formula  symmetry  method  result
Ta2IrPd  #123  DFT-r2SCAN  Ta-5d N(EF) per eV per Ta atom 0.92; Ir-5d N(EF) per eV per Ir atom 0.33; Pd-4d N(EF) per eV per Pd atom 0.20
ThMnPN  #129  r2SCAN shifted to the HSE06 gap  refractive index perpendicular to the c axis at 589 nm 4.01; RI at 589 nm (along c) 3.44